Computed values

Calculations on YIn2Sn (P4/mmm) with r2SCAN+rVV10 yield a volume of 24.6 A^3/atom.

Calculations on Co3Si (No. 194) with r²SCAN yield a volume of 10.6 A^3/atom.